First-principles data

Q: What does DD-PBE0 on HSE06 geometries give for Sr incorporated on the Ga sublattice in beta-gallium oxide (space group C2/m) (charge +1, spin 1, on the Ga site with 6 O at a mean 2.00 Å, about Cs symmetry, nucleus: Sr with 7 O at 2.25 to 2.87 Å, part of the defect, 2.39 Å from the atom with the most spin) (remark: a lower, rearranged state exists; the isotropic part lacks core polarization)?
A: The ⁸⁷Sr Fermi contact constant a is -6.53 MHz and the ⁸⁷Sr anisotropic hyperfine coupling b (A∥ = a + 2b) is -2.46 MHz.

Q: What does PBEsol on HSE06 geometries give for Ag incorporated on the Ti sublattice in antiferrodistortive strontium titanate (charge -2, spin 1/2, about Ci symmetry, nucleus: Sr with 12 O at 2.54 to 3.13 Å, 3.41 Å from the atom with the most spin, mean of 4 alike) (remark: some of the distortion may be the host's own; the isotropic part lacks core polarization)?
A: The ⁸⁷Sr Fermi contact constant a is 0.55 MHz and the ⁸⁷Sr anisotropic hyperfine coupling b (A∥ = a + 2b) is -0.03 MHz.

Q: What does r2SCAN on HSE06 geometries give for N incorporated on the O sublattice adjacent to Sr incorporated on the Zr sublattice in monoclinic zirconia (space group P21/c) (charge +2, spin 1/2, on the O site with 3 Zr at a mean 2.09 Å, about C1 symmetry, nucleus: Sr with 7 O at 2.28 to 3.05 Å, part of the defect, 3.39 Å from the atom with the most spin) (remark: the isotropic part lacks core polarization)?
A: The ⁸⁷Sr Fermi contact constant a is -0.54 MHz and the ⁸⁷Sr anisotropic hyperfine coupling b (A∥ = a + 2b) is -0.17 MHz.

Q: What does PBEsol on HSE06 geometries give for Sr incorporated on the Hf sublattice adjacent to a missing O atom in monoclinic hafnium oxide (space group P21/c) (charge -1, spin 1/2, on the O site with 3 Hf at a mean 2.08 Å, about C1 symmetry, nucleus: Sr with 6 O at 2.27 to 2.54 Å, part of the defect, 3.74 Å from the atom with the most spin) (remark: the isotropic part lacks core polarization)?
A: The ⁸⁷Sr Fermi contact constant a is -62.8 MHz and the ⁸⁷Sr anisotropic hyperfine coupling b (A∥ = a + 2b) is -6.46 MHz.